Calculated properties

crystal	symmetry	functional	calculated band gap [eV]
CaCu2SiSe4	I-42m	DFT-HSE06	2.33